At the MACE-MPA-0 (machine-learned potential) level, CuSc₃S₃Te₂ (P-62m) shows a formation energy of -1.0 eV/atom.
According to LDA, ordered In₂S₁.₅Te₁.₅ (Cm) (remark: doubtful: it includes the strain energy of another functional's geometry) has a formation energy of -0.4 eV/atom.
At the PBEsol level, Mg2Cd2HgTeSe4 (C2) shows a formation energy of -0.7 eV/atom.
At the MACE-MPA-0 (machine-learned potential) level, Al₂ScYO₆ (R32) shows a formation energy of -3.4 eV/atom.